Computed values

We ran r2SCAN+rVV10 on the band of the Si-H stretch of SiH bonded to three Si (one mode per cell) at the reacting site after the step SiH2* → SiH* + H* (bridging neighbouring atoms of two dimers in one row (Si and Ge)) on otherwise bare Si(001)-2×1 (A_cell = 2.4 nm²) (remark: the product may have lower forms) and found that its harmonic normal-mode frequency is 2160 cm-1, its Morse estimate of the anharmonic vibrational wave number is 2080 cm-1 and its harmonic band position after H → D exchange is 1554 cm-1.